Computed values

With PET-OMAD-S (machine-learned potential), we obtain for NbTaN₂ [No. 164] an energy of formation of -1.31 eV per atom.

With PBE, we obtain for AlSnCu [No. 69] an energy of formation of 0.04 eV per atom.

Calculations on CoScLiH₅ [No. 129] with PET-OMat-S (machine-learned potential) yield an energy of formation of -0.41 eV per atom.

Calculations on Cd₃Pb₃S₂Se₄ [No. 99] with LDA (remark: doubtful: it includes the strain energy of another functional's geometry) yield an energy of formation of -0.46 eV per atom.